PBEsol predicts that ordered Mg0.5Cd0.25Zn0.25Se (Cm, no. 8) (remark: without LO-TO splitting) has a maximum zone-center phonon frequency (no LO-TO splitting) of 294 cm^-1. PET-OMAD-S (machine-learned potential) predicts that the Pd-Cu-Sn compound PdCuSn2 (Fm-3m, no. 225) (remark: without LO-TO splitting) has a maximum zone-center phonon frequency (no LO-TO splitting) of 117 cm^-1. MACE-MPA-0 (machine-learned potential) gives ordered LiMg0.5Cd0.5Sb (P-4m2, no. 115) (remark: without LO-TO splitting) a maximum zone-center phonon frequency (no LO-TO splitting) of 290 cm^-1. SevenNet-l3i5 (machine-learned potential) gives SnGeSi (P3m1, no. 156) (+1% biaxial strain in the (0001) plane) (remark: without LO-TO splitting) a maximum zone-center phonon frequency (no LO-TO splitting) of 396 cm^-1. HSE06 predicts that the Sc-Nb-Co compound ScNbCo4 (F-43m, no. 216) (remark: without LO-TO splitting) has a maximum zone-center phonon frequency (no LO-TO splitting) of 348 cm^-1. PBEsol+D3 gives CaClI (C2/m, no. 12) (-3% uniaxial strain along [001]) (remark: without LO-TO splitting) a maximum zone-center phonon frequency (no LO-TO splitting) of 253 cm^-1. BEEF-vdW predicts that L12 SnPt3 (Pm-3m, no. 221) (remark: without LO-TO splitting) has a maximum zone-center phonon frequency (no LO-TO splitting) of 159 cm^-1. SevenNet-l3i5 (machine-learned potential) predicts that manganese palladium copper germanide (MnPdCuGe2) (I-4m2, no. 119) (remark: without LO-TO splitting) has a maximum zone-center phonon frequency (no LO-TO splitting) of 327 cm^-1. PBEsol gives the Sc-Ni-Cu compound Sc3NiCu2 (Cmmm, no. 65) (+1.5% biaxial strain in the (001) plane) (remark: without LO-TO splitting) a maximum zone-center phonon frequency (no LO-TO splitting) of 232 cm^-1. PET-OMat-S (machine-learned potential) gives LaSc2In3N6 (P3m1) (remark: without LO-TO splitting) a maximum zone-center phonon frequency (no LO-TO splitting) of 574 cm^-1. PBEsol gives ordered BaS0.25Se0.75 (Pmmm, no. 47) (remark: without LO-TO splitting) a maximum zone-center phonon frequency (no LO-TO splitting) of 181 cm^-1. HSE06 predicts that Ag3AsSe4 (P-43m, no. 215) (-1.6% biaxial strain in the (111) plane) (remark: without LO-TO splitting) has a maximum zone-center phonon frequency (no LO-TO splitting) of 269 cm^-1. PBEsol predicts that the La-In-Ga compound La3In2Ga (P-3m1, no. 164) (remark: without LO-TO splitting) has a maximum zone-center phonon frequency (no LO-TO splitting) of 145 cm^-1. r²SCAN gives chalcopyrite AgInS2 (I-42d) (+3% shear strain between [100] and [001]) (remark: without LO-TO splitting) a maximum zone-center phonon frequency (no LO-TO splitting) of 324 cm^-1. r²SCAN gives Nb2TaAsP2 (Imm2, no. 44) (remark: without LO-TO splitting) a maximum zone-center phonon frequency (no LO-TO splitting) of 391 cm^-1. PET-OMAD-S (machine-learned potential) gives Ca2CN2I2 (C2/m, no. 12) (remark: without LO-TO splitting) a maximum zone-center phonon frequency (no LO-TO splitting) of 2015 cm^-1. r²SCAN predicts that oxide argyrodite Li6PO5Br (on the lattice of Li6PO5Cl) (remark: without LO-TO splitting) has a maximum zone-center phonon frequency (no LO-TO splitting) of 1041 cm^-1. HSE06 predicts that CsRb2BiF6 (R3) (remark: without LO-TO splitting) has a maximum zone-center phonon frequency (no LO-TO splitting) of 429 cm^-1. PBEsol predicts that MnEuSbF (Pmmn, no. 59) (at 1.5 GPa) (remark: without LO-TO splitting) has a maximum zone-center phonon frequency (no LO-TO splitting) of 275 cm^-1. SOGGA predicts that the Zn-Sc-Sn compound Zn2ScSn (P4/mmm, no. 123) (remark: without LO-TO splitting) has a maximum zone-center phonon frequency (no LO-TO splitting) of 265 cm^-1. PBEsol gives vanadium ruthenium iridium oxide (VRuIr2O8) (Immm, no. 71) (remark: doubtful; without LO-TO splitting) a maximum zone-center phonon frequency (no LO-TO splitting) of 730 cm^-1. MACE-MPA-0 (machine-learned potential) gives ordered In0.5Ga0.25Al0.25P0.75As0.25 (Cm, no. 8) (remark: without LO-TO splitting) a maximum zone-center phonon frequency (no LO-TO splitting) of 382 cm^-1. PET-OMAD-S+D3(BJ) (machine-learned potential) predicts that lithium silver gallium telluride (LiAgGa2Te4) (I-42m, no. 121) (remark: without LO-TO splitting) has a maximum zone-center phonon frequency (no LO-TO splitting) of 397 cm^-1. SevenNet-l3i5+D3(BJ) (machine-learned potential) gives FeK2GeTe4 (I-42m, no. 121) (+1% uniaxial strain along [001], other dimensions held) (remark: without LO-TO splitting) a maximum zone-center phonon frequency (no LO-TO splitting) of 201 cm^-1.